compound & space group & case & functional & remark & result \\
\hline
CaPt3PdB & P6/mmm, #191 & - & TM & - & density of states within about 0.4 eV of the Fermi energy 0.445 states/eV per atom \\
Ga2AlBP4 & P3m1 & Se substituting for P (next to 1 Al and 3 Ga), 1 in 16 & MACE-MPA-0 (machine-learned potential) & - & substitution energy 0.04 eV \\
Co2Al5 & P63/mmc & Mn substituting for Co (6-fold site), 1 in 8 & DFT-r2SCAN & - & density of states within about 0.4 eV of the Fermi energy 0.293 states/eV per atom; electron spin polarization in an energy window around EF -16.73 %; total spin magnetic moment of the cell 2.051 Bohr magnetons; largest single-site spin moment (m_max) 1.980 Bohr magnetons \\
Sc5SiS4 & I4/m & - & MS1 & doubtful: it includes the strain energy of another functional's geometry & heat of formation -1.72 eV atom⁻¹ \\
alpha-Zn3P2 & - & iridium-for-zinc substitution (site 1 of 3), 1 in 24 & DFT-HSE06 & doubtful: it includes the strain energy of another functional's geometry & substitution energy 1.63 eV \\
(1 0 0)-oriented SrPd2P4 surface & I4/mmm, #139 & 10.3 Å film & PET-OMAD-S (machine-learned potential) & - & γ_surf 0.66 J/m² \\
AlB4N5 & I-4, #82 & neutral oxygen interstitial defect, 30-atom cell & DFT-HSE06 & - & calculated widest DOS gap near the Fermi level EF 5.362 eV; calculated occupied-unoccupied gap 5.362 eV \\
Al4PAs2Sb & I-4, #82 & - & DFT-PBEsol & - & heat of formation -0.36 eV atom⁻¹ \\
Na5BrI4 & I4/mmm, #139 & - & DFT-PBEsol & - & Debye temperature from elastic wave velocities 168.7 K \\
Ca2PdAu3In2 & P3m1, #156 & neutral missing gold atom (next to 1 Au, 4 Ca, 3 In and 3 Pd), 32-atom cell, from the pure elements & rMS-RPBEl & doubtful: it includes the strain energy of another functional's geometry & energy of formation 1.16 eV \\
ScTaO4 & I41/a, #88 & - & SevenNet-0 (machine-learned potential) & doubtful: the cell is unstable against strain in DFT & c11 28.93 GPa; c12 411.0 GPa; c13 58.34 GPa; c33 182.7 GPa; c44 -6.29 GPa \\
Sn5TeSe5 & P-1, #2 & - & DFT-r2SCAN & - & density of states within about 0.4 eV of the Fermi energy 0.398 states/eV per atom \\
LaPd3S4 & Pm-3n, #223 & neutral missing palladium atom, 32-atom cell, from the pure elements & SevenNet-l3i5 (machine-learned potential) & - & energy of formation 1.02 eV \\
ZrRhGa & P-62m, #189 & - & DFT-PBEsol & - & density of states within about 0.2 eV of the Fermi energy 0.602 states/eV per atom \\
AgCrTe2 & R-3m, #166 & - & DFT-PBEsol & - & lowest zone-center optical phonon frequency (negative if imaginary) 43.67 1/cm \\
(11-20)-oriented CoNi2Cu surface & R-3m, #166 & 7.4 Å film & r²SCAN+rVV10 & - & magnetic moment per atom 0.84 μB/atom \\
La3CSb & Pm-3m, #221 & - & DFT-PBEsol & - & density of states within about 0.4 eV of the Fermi energy 0.728 states/eV per atom; Voigt–Reuss–Hill shear modulus 40.92 GPa; Young's modulus E in the Hill approximation 102.5 GPa; c11 141.5 GPa; c12 32.68 GPa; c44 33.77 GPa \\
(0 1 0)-oriented Ag3SeF2 surface & Immm, #71 & 5.2 Å film & HSE03+SOC & doubtful: it includes the strain energy of another functional's geometry & γ_surf 0.20 J/m² \\
(1 0 1)-oriented Nb4GaGe surface & P4/mcc, #124 & 8.0 Å film & r²SCAN+SOC & doubtful: it includes the strain energy of another functional's geometry & γ_surf 2.24 J/m² \\
Sc5Ru4Ga & P4/mmm, #123 & - & DFT-PBEsol & - & heat of formation -0.57 eV atom⁻¹ \\
Ba3Ag2Sn2 & - & (001)-oriented film, about 8 Å thick (on the ordered crystal's own axes), with Pb for the outermost Sn & DFT-r2SCAN & - & electron work function 2.68 eV \\
Ag2Cu2Al3 & R3m, #160 & neutral missing aluminum atom (next to 6 Al and 6 Cu), 28-atom cell & DFT-PBEsol & - & density of states within about 0.4 eV of the Fermi energy 0.309 states/eV per atom \\
Cd4Te2SSe & Cm, #8 & - & Stillinger-Weber (force field) & - & polycrystalline shear wave velocity 2.107 km/s; Debye temperature from elastic wave velocities 225.1 K \\
HfNi4P2 & P42/mnm, #136 & neutral phosphorus-on-nickel antisite defect, 28-atom cell, from the pure elements & r²SCAN+rVV10 & - & energy of formation 1.61 eV \\